Computed values

HSE predicts that an interstitial manganese atom in ZrHfO$_{4}$ in P$\bar{1}$ (an ordered alloy) (remark: a lower state may be missing; less sure for a partly filled d or f shell; a charge may not be stable; the host's gap may be too narrow; this method missed its lab check) has a (4+/3+) CTL above the VBM of 0.25 eV, a (4+/3+) CTL below the CBM of 5.20 eV, a (+/0) CTL above the VBM of 4.70 eV, a (+/0) CTL below the CBM of 0.75 eV, a (0/−) CTL above the VBM of 4.93 eV and a (0/−) CTL below the CBM of 0.52 eV.
HISS predicts that a nitrogen–oxygen defect pair ($\mathrm{N_{C}}$–$\mathrm{O_{C}}$) in 4H-SiC (on the hexagonal site of C and the quasi-cubic site of C, net spin 0 μB at charge +1 and 1 μB at charge 0, in a metastable form at charge +1) (remark: one charge is never the lowest (negative U); this method missed its lab check) has a (+/0) CTL above the VBM of 3.25 eV and a (+/0) CTL below the CBM of 0.43 eV.